Simulation summary

hydroxylated monoclinic HfO2(-111) surface (2.3 terminal OH/nm², 2.3 bridging OH/nm²), surface O atom (bonded to 2 Hf, and to Hf of the adsorbate; 0.6 Å below the adsorbate-free surface's top heavy atom) beside the adsorbed product of the step O-H* + O-HfCl3* → (O)2HfCl2* + HCl (earlier: HfCl4 binds at O-H and loses Cl as HCl), coverage = 0.76/nm2; HSE06 ΔSCF on r2SCAN+rVV10 geometries (remark: its lab check passed, but had no case like this; the product may have lower forms); O 1s BE (vs. E_vac of the adsorbate-free surface, one-point calibration to experiment): 535.78 eV; O 1s BE shift from the substrate signal: 0.58 eV
β-MgPd3 in Pm-3m, (110) top surface, current along [001], single crystal with fully diffuse surfaces; r2SCAN + a Boltzmann size-effect model (remark: not checked against measurements; its bulk resistivity comes from a calculation that missed its lab check); 295 K resistivity of a square nanowire, 5 nm × 5 nm cross-section: 27.0 μΩ·cm; 295 K resistivity of a square nanowire, 10 nm × 10 nm cross-section: 18.2 μΩ·cm; 295 K resistivity of a square nanowire, 20 nm × 20 nm cross-section: 13.3 μΩ·cm
amorphous SiO2 with 4.1 OH/nm², RuO4 adsorbed on a full inhibitor layer of methanesulfonic acid (bound by MeSO3H + OH* → CH3SO3* + H2O; 3.4 per nm²), slab cell with a surface area of 1.45 nm²; transition-state theory on optB88-vdW//r2SCAN+rVV10 (remark: not checked against measurements; one patch of a glass that a learned potential made; the slab has a lower form; with estimated vibrations); Arrhenius activation energy for molecular desorption (250 °C): 0.48 eV; log10 of the molecular desorption rate constant in s⁻¹ at 150 °C: 9.7; log10 of the molecular desorption rate constant in s⁻¹ at 250 °C: 10.8; log10 of the molecular desorption rate constant in s⁻¹ at 350 °C: 11.5
NiSi (nickel monosilicide) in Pnma, self-supporting film (orientation (100), thickness 1.79 nm), 28 atomic layers thick, terminated on each side by Si 0.87 Å above the next Ni plane before relaxation, current in the [010] direction at 300 K; PBEsol on rescaled r2SCAN geometries (remark: not checked against measurements); ballistic conductance per unit width G/W: 12.7 G₀/nm; conductance per unit cross-section in the ballistic limit: 0.551 ×10¹⁵ S/m²; ballistic conductance per unit area relative to bulk: 0.953; relative conductivity σ/σ_bulk (constant-τ approximation, same τ for both): 0.581
reactant complex of the gas-phase insertion Ru(CH3)Cp(CO)2 + SiH2 → Ru(SiH2CH3)Cp(CO)2, 2S+1 = 1; ωB97X-D3(BJ); scissile Ru–C bond distance: 2.14 Å; Ru-C MBO (bond broken on reaction): 0.94; Ru-Si bond distance (bond that forms during the reaction): 2.77 Å; Mayer bond order (MBO) of the Ru–Si bond created during the reaction: 0.42; Si-C bond distance (bond that forms during the reaction): 4.58 Å; Mayer bond order (MBO) of the Si–C bond created during the reaction: 0.00
Ga single atom + V_S(top) in free-standing 1T-SnS2 monolayer, deposited from above, final relaxed position, 47 atoms in the periodic sheet; HSE06+rVV10 on r2SCAN+rVV10 geometries; E_HOMO − E_vac (atom side): -5.75 eV; E_LUMO − E_vac (atom side): -5.01 eV
non-crystalline SiO2 with 1 mol of OH per 6 mol of Si (simulation cell Si36O75H6), reaction Si-O + HF → Si-F + H-O of one molecule with one Si-O bond, one typical bond, r = 1.61 Å, θ(Si–O–Si) = 156°, nearest neighbors of attacked Si: 4 O, of leaving O: 2 Si; r2SCAN on r2SCAN+rVV10 geometries (remark: the same calculation in r2SCAN+rVV10 missed its lab check on reaction energies; the glass is a bond-switching model; the attacked bond doesn't fully break); energy of the product minus that of the free molecule plus the empty glass: 0.12 eV
amorphous In-Zn oxide (In:Zn = 1:1), Zn atom (bonded to 4 O at 1.90 to 2.16 Å), defect-free, quenched sample 2; r2SCAN with semicore states (remark: such values missed their lab check; a learned potential made the glass); C_Q (e²qQ/h) of ⁶⁷Zn: 35.5 MHz
Al-doped tetragonal (P42/nmc) Hf0.5Zr0.5O2 with Al on 6.25% of cation sites and compensating vacancies on 1.56% of O sites, Hf15Zr15Al2O63 SQS supercell, one configuration, matched to the polar phase's (111) plane at -1% biaxial strain, own lowest-energy orientation; r²SCAN (remark: the same calculation in r2SCAN+rVV10 missed its lab check; the tetragonal cell is distorted, and is tetragonal only on average); one third of the trace of the static dielectric tensor at fixed strain: 37.0; zero-frequency out-of-plane permittivity, strain-clamped, with the fourfold axis roughly 55° from the film normal: 38.1; lowest eigenvalue of the clamped static dielectric tensor: 19.5; middle eigenvalue of the static dielectric tensor at fixed strain: 44.1; maximum principal value of the clamped static dielectric tensor (constant strain): 47.5
ZnO (zinc monoxide), N interstitial defect (N_i), charge +2, spin 1/2, about Cs symmetry, nucleus: O with 4 Zn at 1.93 to 1.98 Å, 4.17 Å from the atom with the most spin, mean of 2 alike; HSE (remark: this charge is never the stable one; the sign means little, as η is near 1); ¹⁷O CQ: -0.38 MHz; EFG asymmetry parameter η: 0.99
gas-phase silylation Ru(EtCp)2 + SiH4 → Ru(EtCp)(SiH3) + EtCpH, EtCpH: 1-ethylcyclopentadiene; ωB97X-D3(BJ); ΔSTS (298 K, 1 bar, singlet, step 2 of 2, vs. separated reactants): -151.4 J/(mol K); ΔZPVE (TS minus isolated reactants, singlet PES, step 2 of 2): 2.5 kJ mol⁻¹
gaseous In(OH2)⁻, triplet, in loosely held pieces, anion of: aquaindium; ωB97M-V//ωB97X-D3(BJ) (remark: the singlet is spin-contaminated, so the true gap is probably about twice this); singlet–triplet electronic energy gap (ES − ET): 0.12 eV
amorphous In-Ga-Zn-O (In:Ga:Zn = 10:1:1), In atom (neighbours O at 2.00, 2.10, 2.12 and 2.21 Å; H at 1.96 Å; nearest metal In at 3.05 Å; 1.96 Å from the defect) at an O vacancy holding one H (charge +1; as H on metal; the missing O was bonded to 4 In; nearest metals In at 2.2 Å, In at 2.2 Å, In at 2.3 Å, In at 2.3 Å and In at 3.4 Å); HSE06 ΔSCF on r2SCAN geometries (remark: not checked against measurements; a learned potential made the glass; without the cell's charged background, about 0.2 eV higher per unit of positive charge); In 3d core-level binding energy shift relative to the In average in the defect-free film: 0.22 eV
Cl-covered InP(110) at a coverage of 8.2 Cl atoms/nm², starting from the clean surface, reaction 1/2 Cl2(g) → Cl(surface), A = 1.47 nm² per surface cell; HSE06//r2SCAN+rVV10 (remark: r2SCAN+rVV10 missed its lab check on metals; a rebuilt layer, which a real surface needn't reach); average reaction energy from zero to this coverage: -1.56 eV; mean energy of reaction for raising the coverage from 5.4 per nm² to this value: -1.24 eV
Ti-terminated rock-salt TiN(111) / bcc W(110) junction, layers bottom-up, 9:10 surface cells, max. strain 0.9%, close-packed directions parallel; r²SCAN (remark: an idealized interface); net QTAIM charge per unit area of the lower TiN: 6.6 e/nm²; top W net Bader charge per unit interface area: -6.6 e/nm²
rutile TiO2, (101) film strained 25% of the way to the lattice of IrO2, space group P21/c; r2SCAN+rVV10 (remark: not checked against measurements); computed band gap Eg: 2.21 eV
V_O–N complex near the a-SiO2/a-InGaZnO4 interface, 0.8 Å into the a-InGaZnO4 from interface 1; HSE (remark: one site in one model; a metastable level; the glass itself may hold the carrier; this method missed its lab check); +1/0 CTL referenced to the VBM of amorphous InGaZnO4: 1.74 eV
helium–fluorine neutral-atom pair in isolation, lowest-energy state found, zero impact parameter, as a function of c.m. collision energy; scalar-relativistic CCSD(T) (remark: not checked against measurements); distance of closest approach at 1 eV: 1.414 Å; distance of closest approach at 3 eV: 1.147 Å; distance of closest approach at 10 eV: 0.845 Å; distance of closest approach at 30 eV: 0.564 Å; distance of closest approach at 100 eV: 0.3815 Å; distance of closest approach at 300 eV: 0.2485 Å
surface-bound Mo(PF3)4 on silicon-terminated tetragonal MoSi2(112); rev-vdW-DF2 (remark: the surface itself rearranges); net Bader charge of the adsorbate: -0.23 e; adsorbate-induced work function change, one adsorbate per 1.65 nm²: 0.56 eV; highest unscaled harmonic adsorbate frequency ω_max: 857 cm^-1
gaseous Ti(CF3)Cl3⁻, doublet, anion of: trichloro(trifluoromethyl)titanium; ωB97X-D3(BJ); widest Cl–Ti–Cl angle: 117 °
the gas-phase dissociative electron attachment e⁻ + InF2(NH2) → InF(NH2)⁻ + F; ωB97M-V//ωB97X-D3(BJ) (remark: not checked against measurements); thermochemical reaction threshold ΔE(0 K): 2.24 eV
gas-phase ion-pair formation e⁻ + GeMe3Cl → GeMe3⁺ + Cl⁻ + e⁻; r2SCAN-D4//ωB97X-D3(BJ) (remark: not checked against measurements); thermochemical reaction threshold ΔE(0 K): 7.23 eV
TaN in P-6m2, free-standing 0.57 nm diameter [10-10] nanowire, 12 atoms per repeat, as Ta6N6, 300 K, current along the wire; RPBE on rescaled r2SCAN geometries (remark: not checked against measurements; run without spin, though it may be magnetic); ballistic Landauer conductance at μ − EF = -0.2 eV: 1.91 G₀; ballistic Landauer conductance at μ − EF = -0.1 eV: 0.666 G₀; ballistic Landauer conductance at μ − EF = +0.1 eV: 0.609 G₀; ballistic Landauer conductance at μ − EF = +0.2 eV: 1.62 G₀
glassy InGaZnO4, O atom (bonded to 2 In and 1 Ga; 2.82 Å from the defect) at an O vacancy holding one H (charge +1; as H on metal; the missing O was bonded to 1 In, 1 Ga and 1 Zn; nearest metals Ga at 1.8 Å, Zn at 2.1 Å, In at 2.4 Å, Zn at 3.0 Å and Ga at 3.5 Å); HSE06 on r2SCAN geometries (remark: such values missed their lab check; a learned potential made the glass; includes a lasting rearrangement of the glass); ¹⁷O quadrupolar coupling constant C_Q: 4.93 MHz